F-43m ZnSe(110) on Fm-3m Na2Te(110)
functional: r²SCAN+rVV10
interfacial work of separation: 0.430 J/m²
closest atomic contact across the interface: 2.66 angstrom
interfacial dipole: 1.14 eV

Ge(001) covered by Rh
functional: r2SCAN meta-GGA
interface energy per unit area: -1.29 J/m²

tetragonal HfO2(100)/InSe(0001) [P63/mmc] heterointerface, fit 2
functional: r²SCAN+rVV10 with HSE06 band edges
valence band discontinuity ΔE_v (positive if higher in HfO2): -1.15 eV
conduction band discontinuity ΔE_c (positive if higher in HfO2): 4.03 eV

Pm-3m KTaO3(110) on Pm-3m SrTiO3(110), fit 2
functional: r²SCAN+rVV10
interfacial work of separation: 3.08 J/m²
closest atomic contact across the interface: 1.97 angstrom
interfacial dipole: -0.0422 eV

MnFe4CoRh2(201) slab in P4/nmm, no. 129
functional: r2SCAN meta-GGA
vacuum work function: 4.50 eV

film of cubic InAs(110) on tetragonal Bi2O2Se(103)
functional: r²SCAN+rVV10
interfacial work of separation: 0.732 J/m²
closest atomic contact across the interface: 2.17 angstrom
interfacial dipole: 0.292 eV

film of orthorhombic Nb2B3(010) on monoclinic Ta2O5(111)
functional: r²SCAN+rVV10
closest atomic contact across the interface: 1.94 angstrom
interfacial dipole: -0.227 eV

In3Hf4O12 in R3, no. 146
functional: DFT (PBEsol)
incompressibility: 188 GPa